Simulation summary

Sc3BO6 [Cmc21]
functional: r2SCAN+rVV10
ρ: 4.01 g/cm3
energy relative to competing phases: 50 meV per atom
cohesive energy (E_coh): 7.15 eV atom⁻¹